{"compound": "bare (111) face of copper", "system": "reaction Ru(tmm)(CO)3 → Ru(tmm)(CO)2* + CO* (Ru(tmm)(CO)3 = tricarbonyl(trimethylenemethane)ruthenium) at a full inhibitor layer of butyltrihydroxysilane (bound by Si(nBu)(OH)3 → SiC4H11O3* + ½ H2; 5.4 per nm²), 1.48 nm² cell, gas at 10 Pa", "method": "transition-state theory on r²SCAN+rVV10", "remark": "not checked against measurements; a surface atom is drawn up, over an unknown barrier; from a constrained structure, not a true saddle; its electronic state is in doubt; the final products' energy is unknown; the reference layer relaxed to a lower form; with estimated vibrations", "log10 of the net rate per site in s⁻¹ at 150 °C, for this reaction in the absence of competing ones": -42.1, "log10 of the net rate per site in s⁻¹ at 250 °C, for this reaction in the absence of competing ones": -34.3, "log10 of the net rate per site in s⁻¹ at 350 °C, for this reaction in the absence of competing ones": -28.9}
{"compound": "β-Si3N4(0001) with 6.0 OH and 6.0 NH per nm², carrying the product of O-H* + Ru(dmpd)2 → O-Ru(dmpd)* + Hdmpd", "system": "reaction Ru(dmpd)* + H2 → RuH* + Hdmpd, 1.50 nm² cell, gas at 10 Pa", "method": "transition-state theory on optB88-vdW//r²SCAN+rVV10", "remark": "not checked against measurements; the precursor's own reaction is doubtful; the slab has a lower form", "kB T² d ln k_des/dT for the gaseous product at 250 °C [eV]": 2.93, "log10 of the desorption rate constant of the gaseous product in s⁻¹ at 250 °C": -7.4}
{"compound": "Ru(0001) with a (2×2) overlayer of 0.25 ML O in hcp hollow sites", "system": "reaction Hf(NMe2)4 → C8H23HfN4* + H* (by C-H scission, on the surface's metal atoms; Hf(NMe2)4 = tetrakis(dimethylamido)hafnium) at a full inhibitor layer of (dimethylamino)trimethylsilane (bound by SiMe3(NMe2) → SiC3H9* + C2H6N*; 1.1 per nm²), 1.76 nm² cell", "method": "r²SCAN+rVV10", "remark": "the inhibitors move aside, over an unknown barrier", "interatomic distance between the reacting carbon and hydrogen atoms at the transition state [Å]": 1.65, "interatomic distance between the reacting hydrogen and ruthenium atoms at the transition state [Å]": 2.05, "interatomic distance between the reacting carbon and ruthenium atoms at the transition state [Å]": 3.68}
{"compound": "amorphous SiO2 with 4.1 OH per nm²", "system": "reaction O-[C3H9Si]* + Al(iBu)3 → O-Al(iBu)2* + [C3H9Si]iBu (Al(iBu)3 = triisobutylaluminium) at a full inhibitor layer of (dimethylamino)trimethylsilane (bound by SiMe3(NMe2) + H* → SiC3H9* + C2H7N; 2.8 per nm²), less one molecule per cell,, 1.45 nm² cell, gas at 10 Pa", "method": "transition-state theory on ωB97M-V//r²SCAN+rVV10", "remark": "not checked against measurements; includes a rearrangement of the surface; one patch of a glass that a learned potential made; the slab has a lower form; with estimated vibrations", "log10 of the net rate per site in s⁻¹ at 150 °C, for this reaction in the absence of competing ones": -19.7, "log10 of the net rate per site in s⁻¹ at 250 °C, for this reaction in the absence of competing ones": -16.6, "log10 of the net rate per site in s⁻¹ at 350 °C, for this reaction in the absence of competing ones": -14.6}
{"compound": "bare (110) face of tungsten", "system": "reaction Si(OH)(OtBu)3 → Si(OH)(OtBu)2* + OtBu* (Si(OH)(OtBu)3 = tris(tert-butoxy)(hydroxy)silane) at a full inhibitor layer of butanethiol (bound by BuSH → C4H9S* + ½ H2; 6.1 per nm²), less one molecule per cell,, 1.48 nm² cell, gas at 10 Pa", "method": "transition-state theory on optB88-vdW//r²SCAN+rVV10", "remark": "not checked against measurements; a surface atom is drawn up, over an unknown barrier; from a constrained structure, not a true saddle; the reference layer relaxed to a lower form; with estimated vibrations", "Arrhenius activation energy Ea with the adsorbed state as initial state, T = 250 °C [eV]": 7.01, "log10 of the first-order rate constant for reaction of the adsorbed species, in s⁻¹, at 250 °C": -56.0, "log10 of the reaction probability at 250 °C": -67.1}
{"compound": "amorphous HfO2 with 6.7 OH per nm²", "system": "reaction O-H* + HfCl4 → O-HfCl3* + HCl at a full inhibitor layer of pinacolborane (bound by HBpin + H* → BC6H12O2* + H2; 3.3 per nm²), less one molecule per cell,, 1.19 nm² cell", "method": "optB88-vdW//r²SCAN+rVV10", "remark": "not checked against measurements; one patch of a glass that a learned potential made; the top may be a constrained point on the way into the layer", "TS energy relative to separated reactants [eV]": -0.62, "inhibitor-induced shift in transition-state energy (inhibited minus uninhibited surface, each at its best site) [eV]": 0.87}
{"compound": "clean (100)-oriented TiN surface", "system": "reaction MoCl5 → MoCl4* + Cl* at a full inhibitor layer of methanesulfonic acid (bound by MeSO3H → CH3SO3* + ½ H2; 5.6 per nm²), 1.78 nm² cell, gas at 10 Pa", "method": "transition-state theory on optB88-vdW//r²SCAN+rVV10", "remark": "not checked against measurements; from a constrained structure, not a true saddle; the adsorbed precursor is ionized, so this holds only at about one per cell; with estimated vibrations", "log10 of the first-order rate constant for reaction of the adsorbed species, in s⁻¹, at 400 °C": -22.5}
{"compound": "amorphous WO3, OH coverage 4.1 nm⁻² (native WOx model)", "system": "reaction Ru(tmm)(CO)3 → Ru(tmm)(CO)2* + CO (Ru(tmm)(CO)3 = tricarbonyl(trimethylenemethane)ruthenium) at a full inhibitor layer of 3-hexyne (bound by hexyne + H* → C6H11*; 2.7 per nm²), less one molecule per cell,, 1.46 nm² cell", "method": "rev-vdW-DF2//r²SCAN+rVV10", "remark": "not checked against measurements; from a constrained structure, not a true saddle; one patch of a glass that a learned potential made", "TS energy relative to separated reactants [eV]": 1.52, "barrier height measured from the adsorbed state [eV]": 2.11, "inhibitor-induced shift in transition-state energy (inhibited minus uninhibited surface, each at its best site) [eV]": 0.46}
{"compound": "amorphous MoO3 with 4.1 OH per nm² (a model of molybdenum's native oxide)", "system": "MoCl5 adsorbed on a full inhibitor layer of (dimethylamino)trimethylsilane (bound by SiMe3(NMe2) + H* → SiC3H9* + C2H7N; 2.7 per nm²), 1.46 nm² cell", "method": "transition-state theory on r²SCAN+rVV10", "remark": "not checked against measurements; a surface atom is drawn up, over an unknown barrier; one patch of a glass that a learned potential made; with estimated vibrations", "common logarithm of k_des in s⁻¹ for the molecularly adsorbed species leaving intact at 250 °C": 11.9}
{"compound": "OH-terminated amorphous Al2O3 (7.2 OH nm⁻²)", "system": "reaction Mo(CO)6 → Mo(CO)5* + CO at a full inhibitor layer of octylphosphonic acid (bound by OctPO3H2 → OctPO3H2*; 4.5 per nm²), less one molecule per cell,, 1.11 nm² cell, gas at 10 Pa", "method": "transition-state theory on HSE06-D3(BJ)//r²SCAN+rVV10", "remark": "not checked against measurements; a higher saddle may lie on the way; an unconfirmed saddle; one patch of a glass that a learned potential made; the reference layer relaxed to a lower form; the slab has a lower form; with estimated vibrations", "log10 of the first-order rate constant for reaction of the adsorbed species, in s⁻¹, at 250 °C": -12.6}
{"compound": "H–Si(110) (every top-layer Si singly H-terminated)", "system": "reaction Si-H* + Hf(MeCp)2Me(OMe) → Si-Hf(MeCp)2Me* + MeOH (Hf(MeCp)2Me(OMe) = methoxo(methyl)bis(methylcyclopentadienyl)hafnium), 1.25 nm² cell, gas at 10 Pa", "method": "transition-state theory on r²SCAN+rVV10", "remark": "this method missed its lab check on sticking probabilities; a lower path may exist; the saddle may be that of another motion; with estimated vibrations", "log10 of the net rate per site in s⁻¹ at 150 °C, for this reaction in the absence of competing ones": -24.4, "log10 of the net rate per site in s⁻¹ at 250 °C, for this reaction in the absence of competing ones": -20.2, "log10 of the net rate per site in s⁻¹ at 350 °C, for this reaction in the absence of competing ones": -17.4, "log10 of the net rate per site in s⁻¹ at 450 °C, for this reaction in the absence of competing ones": -15.3}
{"compound": "Ge(100)-2×1:H, with a single H on every dimer atom", "system": "tetrakis(dimethylamido)hafnium adsorbed, 1.28 nm² cell", "method": "HSE06-D3(BJ)//r²SCAN+rVV10", "remark": "not checked against measurements", "adsorption energy of the intact molecule, negative when bound [eV]": -0.85}
{"compound": "bare (110) face of molybdenum", "system": "reaction C3H8N* + H2 → NMe3 + H* at a full inhibitor layer of trimethylamine (bound by NMe3 → C3H8N* + ½ H2; 3.3 per nm²), 1.54 nm² cell", "method": "rev-vdW-DF2//r²SCAN+rVV10", "remark": "r2SCAN+rVV10 missed its lab check on layers' densities and losses", "reaction energy with the products still adsorbed, referenced to the separated reactants [eV]": -0.64, "overall reaction energy, separated reactants to separated products [eV]": 0.05, "E_des of the gaseous product [eV]": 0.69}